Simulation summary

We ran HSE06 on a 2D slab of Al2SeS (2L, parallel, top-layer Se over bottom-layer S) (remark: doubtful) and found that its ionization potential (IP) is 6.47 eV.
When a 2D slab of ZrS2 is calculated with PBE+D3(BJ), the ionization potential (IP) is 6.40 eV.
We ran LDA on a 2D slab of InTe (two monolayers in the same orientation, tellurium above tellurium) and found that its ionization potential (IP) is 5.37 eV.
We ran HSE06@PBE on a sheet of SiSSe (remark: doubtful) and found that its ionization potential (IP) is 6.33 eV.
When a sheet of InSe (two layers, turned 180°, Se over a hollow) is calculated with LDA, the ionization potential (IP) is 5.72 eV.
When a sheet of Y2Te2Se (two layers, parallel, Te over Y) is calculated with LDA, the ionization potential (IP) is 5.86 eV.
When a 2D slab of MoS2 (2L, parallel, top-layer S over bottom-layer Mo) is calculated with PBE+D3(BJ) (remark: doubtful), the ionization potential (IP) is 5.43 eV.
When a 2D slab of Sb2SeTe2 (2L, parallel, top-layer Te over bottom-layer Se) is calculated with PBE+D3(BJ) (remark: doubtful), the ionization potential (IP) is 5.28 eV.